| Compound | Space group | Method | Remark | Ratio of bulk modulus to shear modulus | Longitudinal acoustic velocity [km/s] | Shear sound velocity [km/s] | Mean sound speed [km/s] | Debye temperature [K] | Minimal lattice thermal conductivity (k_min) [W/m-K] |
|---|---|---|---|---|---|---|---|---|---|
| MnPd₄Al₅ | P4/mmm | DFT (r2SCAN) | metallic, and in good metals electrons carry most of the heat | 2.70 | 5.54 | 2.76 | 3.10 | 381 | 1.0 |